At the r2SCAN on HSE06 geometries level, a Zr–O defect pair (Zr_Si–Oᵢ) in low quartz (silica) (charge +1, spin 1/2, about C1 symmetry, nucleus: O with 1 O at 1.31 Å and 1 Zr at 2.32 Å, part of the defect and with the most spin) shows a ¹⁷O quadrupolar coupling constant C_Q of 16.7 MHz and a spin-up minus spin-down electron count in the atom's Voronoi cell of 0.625 electrons. At the r²SCAN level, an interstitial Ge atom in organosilicate glass (SiCOH) with 25% CH₂ bridges (charge 0 e, most stable site in each amorphous cell, cell-averaged) (remark: not checked against measurements; the glass is a bond-switching model) shows a heat of solution relative to bulk Ge of 2.06 eV and a formation energy with μ_Ge set to the energy of an isolated Ge atom of -1.82 eV. According to r2SCAN ΔSCF, an O atom (neighbours Zn at 1.91 Å (which has 5 O), Zn at 1.96 Å (4 O), In at 2.12 Å (5 O); 2.52 Å from the defect) at interstitial H (charge -1; as H on metal; nearest metals Zn at 1.8 Å, In at 1.9 Å, Zn at 2.3 Å, Zn at 2.9 Å and In at 3.5 Å) in amorphous In-Zn oxide (In:Zn = 2:1) (remark: not checked against measurements; a learned potential made the glass; usually not the lowest form at this charge; without the cell's charged background, about 0.2 eV higher per unit of positive charge) has an O 1s XPS binding energy shift vs. the mean over O atoms in the defect-free film of -0.43 eV. At the r²SCAN level, an O atom (bonded to 2 In and 1 Zn; to 3 In and 1 Zn without the defect; 3.63 Å from the defect) at an O vacancy with one H 2.2 Å away (charge -1; as H on metal; the missing O was bonded to 2 In and 1 Zn; the metals nearest to the vacant site are In at 1.6 Å, In at 1.8 Å, Zn at 2.3 Å, In at 3.2 Å and In at 3.3 Å) in a-In-Zn-O (cation ratio In:Zn = 1:1) (remark: not checked against measurements; a learned potential made the glass; the structure isn't a minimum in HSE06; it may ionize in a larger cell; metals trap two of the electrons, and in HSE06 such forms are almost never as stable as charge +1; without the cell's charged background, about 0.2 eV higher per unit of positive charge; with the core hole its sign may differ) shows an initial-state O 1s core-level binding energy shift relative to the O average in the defect-free film of -0.27 eV and a defect-induced initial-state shift in the O 1s binding energy of the same atom of -0.13 eV. According to ωB97X-D3(BJ), the transition state of the gas-phase protolysis Ru(acac)2(CO)2 + N2H4 → Ru(NH2NH)(acac)(CO)2 + Hacac (singlet path; Hacac: acetylacetone (enol), acac: acetylacetonate) has a bond-forming H···O distance of 0.99 Å and a MBO(H···O) for the bond being formed of 0.87. According to transition-state theory on PBEsol with r2SCAN+rVV10's prefactor, an isolated Nb adatom at the A-type step (square microfacet) of Os(0001) (remark: the same calculation in r2SCAN+rVV10 missed its lab check on barriers) has an adatom jump rate per path on the terrace at 25 °C of 1300 s⁻¹, an adatom jump rate per path on the terrace at 100 °C of 97000 s⁻¹, an adatom jump rate per path on the terrace at 250 °C of 1.3e+07 s⁻¹ and an adatom jump rate per path on the terrace at 400 °C of 2.1e+08 s⁻¹. At the TASK level, V_O with added Se near the a-Al₂O₃/a-InGaZnO₄ interface (0.2 angstroms inside the InGaZnO₄ (amorphous) from interface 1) (remark: one site in one model; the passivant doesn't stay bonded at the defect; includes a wider rearrangement of the stack; its depth differs with its charge; the same calculation in HSE06 missed its lab check) shows an E_t − E_v (+4/+2), a-InGaZnO₄ of 1.29 eV. At the r²SCAN level, Pb at the Ga position (Pb_Ga) in Ga₃AlP₄ [P4̄3m, No. 215] (ordered alloy) shows a no. of unpaired e⁻ (charge +1) of 0.0, a no. of unpaired e⁻ (charge 0) of 1, a no. of unpaired e⁻ (charge -1) of 0.0 and a local magnetic moment on the Pb atom in charge state 0, within its PAW sphere of 0.10 Bohr magnetons. According to r2SCAN+rVV10//rev-vdW-DF2, SiH₂I₂/IrSi(011) (b < a < c setting, Si-terminated) with 8.9 Cl/nm² preadsorbed (surface cell area 1.57 nm²) (remark: the same calculation in rev-vdW-DF2 missed its lab check on clean surfaces; it may split as it lands) has an E_ads (negative if bound) of -0.43 eV. According to PBEsol ΔSCF on r2SCAN geometries, a Ga–Y defect pair (Ga_Hf–Y_Zr) in HZO [Pc, No. 7] (polar orthorhombic phase, Hf and Zr in alternate (001) planes, charge 0, atom: Ga with 6 O at 1.87 to 2.30 Å, part of the defect) (remark: such values missed their lab check, which had only other elements) has a Ga 2p core-level binding energy shift relative to substitutional Ga on the Hf site in charge state -1 of 0.30 eV. According to LAK on r2SCAN geometries, an O atom (bonded to 2 In and 2 Ga; 2.88 Å from the defect) at an O vacancy (charge +2; the missing O was bonded to 2 In and 1 Ga; nearest metals In at 2.5 Å, Ga at 2.6 Å, In at 2.6 Å, In at 3.2 Å and In at 3.5 Å) in amorphous mixed oxide of indium, gallium and zinc in the atomic proportions 4:1:1 (remark: such values missed their lab check; a learned potential made the glass) has a C_Q(¹⁷O) of -2.28 MHz. At the r2SCAN+rVV10 level, rock salt GaN with Zn on 16.7% of the cation sites and Sn on 16.7% of the cation sites (stress-free, one quasi-random Ga32Zn8Sn8N48 cell) shows an average Bader charge of Ga of 1.73 e, an average Bader charge of Sn of 2.22 e, an average Bader charge of Zn of 1.20 e and an average Bader charge of N of -1.73 e. At the r²SCAN level, an extra Cr atom in hydrogenated amorphous silicon carbonitride (SiCN:H) with 39% H (charge 0, mean over cells' lowest sites) (remark: this method missed its lab check; the glass is a bond-switching model) shows a NN distance around Cr of 1.90 Å. At the PBEsol ΔSCF on r2SCAN+rVV10 geometries level, a Cl atom (bonded to Mo) of intact adsorbed MoCl5 on pristine rhodium (111) substrate (surface concentration Γ = 1.01 nm⁻²) (remark: not checked against measurements; includes a rearrangement of the slab; a charge-transfer final state, so the main line may lie higher) shows a Cl 2p3/2 BE shift (after adding the work function of the surface without adsorbates, reference: Cl attached to H in HCl vapor) of -4.64 eV. According to DD-r2SCAN, F on O's site next to Hf on Al's site in θ-Al2O3 [C2/m] (in its lowest form at each charge) (remark: the supercell may bias an open shell's anisotropy; not checked against measurements) has a slope of defect formation energy vs. (001) biaxial tensile strain, charge state -1, Fermi level at VBM of -291 meV/% and a formation energy change per unit tensile strain under [100] uniaxial stress, q = -1, E_F at the valence band maximum of -98 meV/%. According to GGA-PBEsol, carbon substituting for silicon at the Σ3 (111)[11̄0] symmetric tilt grain boundary in fluorite NiSi₂ (Γ = 1/0.88 atoms/nm²) (remark: not checked against measurements) has a segregation energy from its most stable form, off the lattice sites beside an empty Si site, in bulk NiSi2 (negative if bound) (most stable site) of -0.35 eV.